## ordered Sn0.75Si0.25(110) in I-42d, No. 122, 8.4 Å film
rev-vdW-DF2 results
work function: 4.4 eV

## Fe3Ni2, (0001) film, about 8 Å thick ({111} on the underlying cubic axes)
DFT (PBEsol) results
work function: 3.9 eV